Calculated properties

Cd₃ZnAu₄La₂ (C222) was studied in LDA (remark: doubtful: it includes the strain energy of another functional's geometry), where its formation energy referenced to the I4/mmm phases of LaAu₂Zn₂ and LaAu₂Cd₂ equals 7.011 meV/atom.